Relaxed structures from a DFT study of Zn on Al's site at the Al core of the 30° Shockley partial in AlAs (F-43m)

They can include metastable forms and reference structures, such as a clean host or a free molecule. Learned potentials proposed many of the starting structures, and made any amorphous part.

The defect in the dipole's cell (Al287As288Zn, charge +1), relaxed in r2SCAN:
576
Lattice="21.4726 -19.6914 0.9582 20.3661 19.6914 -0.876 0 0 16.0645" pbc="T T T"
As 12.513 9.417 -0.374
Al 14.848 10.231 -0.258
Al 28.769 10.233 -0.312
As 17.218 6.141 -0.205
As 24.186 6.131 -0.168
Al 19.542 6.951 -0.17
Al 26.494 6.952 -0.216
As 19.513 9.409 -0.187
As 26.464 9.406 -0.229
Al 21.833 10.223 -0.18
As 14.874 12.697 -0.238
Al 17.208 13.511 -0.16
Al 24.147 13.499 -0.177
As 21.944 2.854 -0.085
Al 17.288 3.686 -0.136
Al 24.251 3.674 -0.102
As 21.834 12.682 -0.148
As 17.27 15.973 -0.079
As 24.17 15.958 -0.103
Al 19.605 16.807 -0.051
Al 15.241 0.416 0.041
Al 22.072 0.399 0.038
As 12.996 -0.461 0.126
Al 26.894 -2.874 0.242
Al 13.016 -2.924 0.28
As 29.338 -6.96 0.39
As 31.685 -3.611 0.391
Al 10.744 -6.309 0.464
Al 31.666 -6.096 0.483
As 10.779 -3.897 0.469
As 8.402 -7.017 0.592
Al 6.102 -2.901 0.709
Al 34.039 -2.82 0.811
As 6.15 -0.427 0.847
As 41.26 -0.419 1.048
Al 3.911 0.444 0.951
Al 38.957 0.414 1.099
As 34.189 -0.366 1.169
As 4.237 2.887 1.203
Al 6.598 3.686 1.27
As 6.654 6.147 1.373
Al 34.539 3.752 1.464
As 34.585 6.199 1.507
As 32.229 3.026 1.639
Al 9 6.933 1.555
Al 11.346 10.261 1.612
As 11.441 2.819 1.665
As 13.707 6.138 1.71
Al 29.947 7.021 1.674
As 29.936 9.463 1.684
As 9.597 -0.615 1.756
Al 13.765 3.679 1.785
As 20.708 6.133 1.847
As 27.66 6.147 1.786
Al 23.024 6.948 1.84
Al 16.039 6.954 1.789
As 16.022 9.414 1.761
As 22.992 9.405 1.825
Al 18.35 10.229 1.818
Al 25.306 10.22 1.788
As 18.364 12.69 1.849
As 25.298 12.676 1.815
As 18.46 2.861 1.896
As 25.417 2.858 1.912
Al 20.777 3.676 1.912
Al 27.716 3.688 1.852
Al 20.687 13.51 1.869
As 20.738 15.971 1.95
Al 23.059 16.804 1.931
As 30.068 -0.433 1.971
Al 25.543 0.402 2.044
As 16.31 -0.414 2.104
As 23.245 -0.424 2.059
Al 11.788 0.404 2.054
Al 18.614 0.409 2.06
As 18.755 -16.816 2.194
Al 21.073 -15.985 2.161
As 21.142 -13.526 2.243
As 21.077 -3.693 2.185
Al 16.44 -2.871 2.211
Al 23.392 -2.878 2.193
Al 16.527 -12.686 2.303
Al 23.466 -12.708 2.253
As 16.531 -10.233 2.33
As 23.49 -10.247 2.282
Al 18.845 -9.42 2.284
Al 25.817 -9.434 2.327
As 18.822 -6.963 2.268
As 25.809 -6.973 2.3
Al 21.138 -6.149 2.253
As 14.141 -3.705 2.308
As 28.093 -3.696 2.284
Al 30.413 -2.839 2.324
Al 32.204 0.671 2.292
Al 14.182 -6.163 2.35
Al 28.136 -6.155 2.372
Al 9.564 -3.016 2.395
As 30.495 -10.28 2.471
Al 11.893 -9.446 2.466
As 11.88 -6.999 2.497
As 32.839 -6.95 2.519
Al 7.24 -6.208 2.613
Al 35.182 -6.16 2.718
As 7.253 -3.756 2.667
Al 7.5 0.415 2.735
As 35.238 -3.696 2.796
Al 37.593 -2.885 2.895
As 2.84 -0.422 2.965
Al 0.549 0.421 3.014
As 37.812 -0.429 3.091
Al 35.514 0.383 3.16
As 7.819 2.824 3.264
As 35.665 2.86 3.428
Al 33.433 7.001 3.535
Al 10.189 3.59 3.606
As 10.181 6.074 3.592
As 12.513 9.414 3.642
Al 31.143 3.827 3.687
As 31.104 6.258 3.671
Al 12.511 6.937 3.695
Al 28.776 10.25 3.707
As 14.944 2.857 3.833
As 28.891 2.862 3.849
As 17.211 6.133 3.812
As 24.191 6.136 3.849
Al 19.537 6.949 3.847
Al 26.499 6.961 3.796
As 19.514 9.409 3.829
As 26.47 9.416 3.787
Al 14.848 10.229 3.758
Al 21.835 10.227 3.836
As 14.87 12.696 3.778
Al 24.162 13.51 3.839
As 21.95 2.857 3.931
Al 17.276 3.675 3.884
Al 24.256 3.679 3.911
As 21.844 12.689 3.867
Al 17.203 13.507 3.859
As 17.26 15.969 3.944
As 24.215 15.975 3.911
Al 29 0.389 4.018
Al 19.592 16.803 3.969
As 19.798 -0.419 4.065
As 26.7 -0.423 4.078
Al 15.086 0.409 4.078
Al 22.096 0.403 4.058
As 22.222 -16.81 4.161
Al 17.603 -15.988 4.217
Al 24.553 -15.982 4.175
As 17.609 -3.695 4.216
As 24.575 -3.697 4.221
Al 19.915 -2.873 4.185
As 12.748 -0.428 4.19
As 17.67 -13.526 4.294
As 24.627 -13.522 4.263
Al 19.985 -12.702 4.258
Al 26.96 -12.709 4.329
As 20.001 -10.242 4.289
As 26.995 -10.243 4.347
Al 15.376 -9.425 4.35
Al 22.322 -9.426 4.287
As 15.355 -6.973 4.342
As 22.306 -6.966 4.269
Al 17.663 -6.15 4.279
Al 24.631 -6.155 4.294
Al 12.958 -2.882 4.301
Al 26.895 -2.873 4.259
As 13.07 -10.25 4.44
As 29.345 -6.95 4.402
As 31.706 -3.59 4.393
Al 29.33 -9.428 4.454
Al 10.688 -6.145 4.489
Al 31.673 -6.084 4.492
As 10.645 -3.656 4.501
As 8.393 -6.99 4.611
Al 6.173 -2.899 4.72
Al 34.087 -2.859 4.809
As 6.433 -0.433 4.814
Al 4.091 0.414 4.938
Al 32.293 0.672 4.892
As 41.223 -0.425 5.079
Al 38.937 0.417 5.131
As 34.434 -0.445 5.21
As 4.265 2.871 5.209
Al 6.614 3.676 5.269
As 6.662 6.141 5.377
Al 34.577 3.768 5.459
As 34.598 6.211 5.524
Al 9.004 6.933 5.564
Al 11.345 10.262 5.625
As 11.396 2.788 5.705
As 32.293 3.001 5.667
As 13.694 6.119 5.73
Al 29.948 7.018 5.692
As 29.937 9.46 5.702
Al 13.74 3.654 5.811
Al 27.716 3.69 5.837
As 27.66 6.147 5.798
Al 16.03 6.944 5.805
As 16.017 9.407 5.777
As 22.99 9.404 5.841
Al 18.347 10.224 5.833
Al 25.303 10.216 5.804
As 25.292 12.67 5.837
As 18.463 2.862 5.909
As 25.419 2.858 5.926
Al 20.778 3.678 5.925
As 20.707 6.134 5.861
Al 23.023 6.948 5.854
As 18.364 12.686 5.864
Al 20.688 13.509 5.882
Al 23.063 16.81 5.934
As 30.306 -0.356 6.027
Al 18.623 0.409 6.045
As 20.742 15.971 5.959
As 16.326 -0.421 6.057
As 23.252 -0.422 6.088
Al 25.552 0.403 6.068
As 18.751 -16.813 6.209
Al 21.07 -15.981 6.178
As 21.081 -3.69 6.208
Al 16.439 -2.876 6.21
Al 23.397 -2.877 6.212
As 21.141 -13.521 6.258
Al 16.54 -12.679 6.317
Al 23.464 -12.697 6.269
As 23.493 -10.237 6.298
Al 18.849 -9.416 6.303
Al 25.822 -9.424 6.344
As 18.823 -6.96 6.29
As 25.822 -6.96 6.316
Al 14.185 -6.169 6.349
Al 21.14 -6.147 6.272
As 14.141 -3.713 6.285
As 28.127 -3.67 6.293
Al 30.452 -2.801 6.329
Al 11.656 0.389 6.272
As 16.535 -10.227 6.351
Al 11.894 -9.452 6.446
As 11.882 -7.007 6.442
Al 28.152 -6.137 6.385
As 30.496 -10.279 6.484
As 32.837 -6.948 6.533
Al 7.233 -6.216 6.643
Al 9.535 -3.012 6.633
Al 35.183 -6.174 6.742
As 7.229 -3.77 6.722
As 35.24 -3.711 6.825
Al 37.592 -2.888 6.922
As 2.867 -0.414 6.916
Al 0.57 0.422 6.995
Al 7.365 0.44 6.957
As 37.816 -0.43 7.146
Al 35.548 0.447 7.196
As 9.539 -0.605 7.255
As 7.779 2.86 7.301
As 35.687 2.897 7.445
Al 33.434 7.017 7.546
Al 10.165 3.608 7.636
As 10.172 6.087 7.61
Al 31.123 3.782 7.662
As 31.119 6.222 7.68
Al 12.507 6.941 7.711
As 12.512 9.417 7.657
Al 28.768 10.235 7.723
As 14.966 2.859 7.846
As 17.216 6.142 7.828
Al 26.493 6.951 7.809
As 19.512 9.41 7.846
As 26.463 9.405 7.803
Al 14.85 10.225 7.776
As 14.875 12.69 7.799
As 21.944 2.855 7.946
As 28.868 2.89 7.862
Al 17.285 3.687 7.896
Al 24.251 3.677 7.923
As 24.184 6.132 7.864
Al 19.54 6.952 7.862
Al 21.832 10.224 7.852
As 21.832 12.683 7.885
Al 17.209 13.507 7.876
Al 24.146 13.5 7.856
As 24.168 15.959 7.93
Al 29.056 0.445 7.985
As 17.273 15.969 7.963
Al 19.608 16.805 7.987
As 19.764 -0.415 8.085
As 26.764 -0.416 8.079
Al 15.238 0.416 8.072
Al 22.074 0.4 8.073
As 22.228 -16.81 8.171
Al 17.631 -15.976 8.24
Al 24.561 -15.984 8.18
As 17.592 -3.688 8.233
As 24.593 -3.688 8.236
Al 19.902 -2.87 8.201
As 12.993 -0.461 8.158
As 17.678 -13.517 8.313
As 24.629 -13.524 8.271
Al 19.993 -12.697 8.277
Al 26.965 -12.719 8.339
As 20.009 -10.238 8.306
Al 22.329 -9.421 8.304
As 22.316 -6.962 8.284
Al 17.653 -6.145 8.296
Al 24.64 -6.148 8.31
Al 13.015 -2.924 8.312
Al 26.918 -2.871 8.269
As 26.996 -10.25 8.361
Al 15.367 -9.418 8.366
As 15.34 -6.963 8.36
As 29.341 -6.954 8.42
As 31.689 -3.608 8.411
As 13.051 -10.224 8.456
Al 29.329 -9.434 8.469
Al 10.743 -6.308 8.496
Al 31.67 -6.102 8.512
As 10.778 -3.897 8.502
As 8.401 -7.016 8.627
Al 6.101 -2.899 8.742
Al 34.053 -2.894 8.822
As 6.148 -0.427 8.881
Al 3.909 0.445 8.987
As 41.277 -0.422 9.094
As 34.329 -0.429 9.155
Al 38.983 0.418 9.154
As 4.235 2.888 9.236
Al 6.596 3.686 9.303
As 6.653 6.147 9.405
Al 34.604 3.773 9.483
As 34.592 6.212 9.536
Al 32.265 0.666 9.617
Al 8.999 6.932 9.587
Al 11.345 10.258 9.644
As 11.44 2.819 9.697
As 32.276 3.046 9.694
As 13.706 6.139 9.742
Al 29.952 7.009 9.701
As 29.939 9.452 9.714
As 9.596 -0.614 9.788
Al 13.764 3.679 9.817
As 27.66 6.151 9.814
Al 16.038 6.954 9.823
As 16.021 9.414 9.798
Al 25.304 10.22 9.819
As 25.297 12.675 9.847
As 18.457 2.861 9.926
As 25.414 2.858 9.937
Al 20.774 3.678 9.941
Al 27.704 3.697 9.871
As 20.706 6.134 9.878
Al 23.021 6.949 9.871
As 22.991 9.406 9.857
Al 18.349 10.228 9.852
As 18.363 12.689 9.885
Al 20.687 13.508 9.904
As 20.739 15.969 9.987
Al 23.059 16.804 9.966
As 16.306 -0.415 10.135
As 23.266 -0.421 10.084
As 30.186 -0.406 10.089
Al 11.787 0.404 10.086
Al 18.609 0.409 10.09
Al 25.57 0.405 10.065
As 18.764 -16.812 10.233
Al 21.082 -15.982 10.197
As 21.083 -3.689 10.215
Al 16.438 -2.871 10.243
Al 23.4 -2.876 10.223
As 21.146 -13.522 10.276
Al 16.54 -12.68 10.334
Al 23.47 -12.704 10.285
As 23.494 -10.242 10.314
Al 18.849 -9.416 10.316
As 18.825 -6.96 10.3
As 25.819 -6.963 10.332
Al 21.141 -6.146 10.284
As 14.14 -3.706 10.34
As 28.12 -3.677 10.318
As 16.534 -10.229 10.361
Al 25.822 -9.428 10.359
Al 14.181 -6.165 10.382
Al 28.149 -6.146 10.406
Al 9.563 -3.016 10.428
Al 30.459 -2.866 10.379
As 30.494 -10.281 10.503
Al 11.894 -9.448 10.496
As 11.88 -7.002 10.528
As 32.836 -6.952 10.553
Al 7.238 -6.206 10.645
As 7.253 -3.755 10.699
Al 35.18 -6.17 10.754
As 35.231 -3.703 10.838
Al 7.5 0.415 10.768
Al 37.584 -2.888 10.931
As 2.841 -0.423 11.005
As 37.78 -0.424 11.123
Al 0.551 0.421 11.06
Al 35.503 0.446 11.224
As 7.819 2.825 11.296
As 35.672 2.899 11.477
Al 10.189 3.591 11.639
As 10.181 6.074 11.624
Al 33.438 6.998 11.573
Al 31.099 3.799 11.75
As 31.113 6.232 11.693
Al 12.511 6.938 11.728
As 12.512 9.415 11.675
Al 28.776 10.248 11.734
As 17.211 6.133 11.846
Al 26.495 6.963 11.826
As 26.469 9.418 11.817
Al 14.846 10.233 11.794
As 14.865 12.701 11.818
As 14.944 2.857 11.865
As 28.85 2.881 11.883
Al 17.276 3.675 11.917
Al 24.25 3.68 11.939
As 24.189 6.136 11.877
Al 19.537 6.949 11.88
As 19.514 9.408 11.862
Al 21.835 10.226 11.869
As 21.845 12.688 11.901
Al 17.2 13.511 11.892
Al 24.162 13.509 11.872
As 24.217 15.974 11.944
As 21.946 2.857 11.958
As 17.253 15.974 11.98
Al 19.587 16.804 12.004
As 19.796 -0.42 12.09
As 26.722 -0.423 12.097
Al 15.085 0.409 12.11
Al 22.094 0.403 12.076
Al 29.007 0.436 12.104
As 22.223 -16.81 12.2
Al 24.554 -15.982 12.21
As 17.608 -3.696 12.246
Al 19.915 -2.874 12.214
As 12.748 -0.428 12.222
Al 17.621 -15.978 12.258
As 17.674 -13.518 12.33
As 24.626 -13.523 12.297
Al 19.99 -12.698 12.292
As 20.004 -10.238 12.322
Al 22.325 -9.423 12.319
As 22.309 -6.964 12.3
Al 17.663 -6.152 12.31
Al 24.633 -6.153 12.326
As 24.582 -3.694 12.251
Al 12.957 -2.883 12.333
Al 26.905 -2.876 12.296
Al 26.96 -12.71 12.362
As 26.993 -10.245 12.38
Al 15.376 -9.427 12.383
As 15.354 -6.975 12.373
As 29.34 -6.956 12.439
As 13.068 -10.254 12.471
Al 29.328 -9.433 12.487
Al 10.688 -6.147 12.52
Al 31.669 -6.101 12.534
As 10.645 -3.657 12.532
As 31.697 -3.612 12.451
As 8.393 -6.992 12.641
Al 6.174 -2.899 12.754
Al 34.064 -2.852 12.845
As 6.436 -0.433 12.848
Al 4.095 0.413 12.973
As 41.198 -0.422 13.113
As 34.299 -0.418 13.158
Al 38.903 0.416 13.176
As 4.267 2.87 13.243
Al 6.615 3.676 13.302
As 6.662 6.14 13.409
Al 34.558 3.78 13.518
As 34.597 6.221 13.565
Al 9.004 6.933 13.597
Zn 32.241 0.663 13.671
As 11.397 2.789 13.738
As 32.267 3.036 13.71
Al 29.949 7.013 13.722
As 29.937 9.455 13.726
Al 11.346 10.26 13.66
Al 13.741 3.654 13.844
As 13.695 6.12 13.762
As 27.655 6.156 13.829
Al 16.03 6.944 13.838
As 16.018 9.408 13.81
Al 25.304 10.215 13.836
As 18.464 2.86 13.94
Al 27.692 3.703 13.892
As 20.709 6.132 13.893
Al 23.024 6.947 13.887
As 22.991 9.403 13.873
Al 18.347 10.225 13.866
As 18.364 12.687 13.895
As 25.293 12.669 13.869
Al 20.688 13.509 13.914
As 25.403 2.857 13.953
Al 20.78 3.676 13.957
As 20.743 15.971 13.99
Al 23.063 16.809 13.965
As 16.328 -0.422 14.088
As 23.236 -0.426 14.104
As 30.178 -0.415 14.103
Al 18.625 0.408 14.074
Al 25.532 0.401 14.085
Al 21.067 -15.983 14.215
As 21.078 -3.692 14.237
Al 16.44 -2.877 14.242
Al 23.393 -2.879 14.241
As 18.746 -16.816 14.251
As 21.138 -13.524 14.293
Al 23.461 -12.701 14.303
As 23.488 -10.242 14.33
Al 18.849 -9.416 14.336
As 18.822 -6.96 14.322
As 25.811 -6.971 14.349
Al 21.139 -6.148 14.303
As 14.142 -3.714 14.317
As 28.104 -3.693 14.336
Al 11.658 0.39 14.305
Al 16.539 -12.676 14.355
As 16.534 -10.225 14.385
Al 25.816 -9.432 14.378
Al 14.185 -6.17 14.381
Al 28.139 -6.154 14.424
Al 30.426 -2.839 14.392
As 30.496 -10.281 14.517
Al 11.894 -9.454 14.479
As 11.883 -7.008 14.474
As 32.835 -6.952 14.572
Al 7.234 -6.218 14.674
Al 9.537 -3.012 14.665
Al 35.174 -6.153 14.778
As 7.232 -3.772 14.754
As 35.217 -3.686 14.871
As 2.864 -0.415 14.946
Al 37.571 -2.879 14.954
Al 0.564 0.42 15.022
Al 7.369 0.44 14.99
As 37.727 -0.416 15.17
Al 35.419 0.433 15.239
As 9.542 -0.606 15.287
As 7.782 2.86 15.334
As 35.656 2.886 15.491
As 10.174 6.087 15.643
Al 33.424 7.017 15.59
Al 10.167 3.609 15.669
Al 31.1 3.795 15.716
As 31.104 6.237 15.717
Al 12.508 6.941 15.744
As 14.968 2.858 15.878
As 28.845 2.884 15.89
Al 28.961 0.429 16.029
As 19.764 -0.416 16.115
As 26.682 -0.424 16.106
As 22.228 -16.812 16.205
Al 24.561 -15.985 16.213
Al 19.902 -2.871 16.232
Al 17.602 -15.986 16.275
As 17.669 -13.525 16.348
As 24.629 -13.526 16.303
Al 19.985 -12.703 16.311
As 20.003 -10.243 16.339
Al 22.323 -9.427 16.337
As 22.307 -6.968 16.317
Al 24.629 -6.156 16.343
Al 17.652 -6.146 16.328
As 17.591 -3.688 16.265
As 24.574 -3.698 16.268
Al 26.965 -12.721 16.372
As 26.994 -10.254 16.394
Al 15.365 -9.418 16.401
As 15.339 -6.963 16.393
As 13.049 -10.223 16.491
Al 29.328 -9.436 16.502
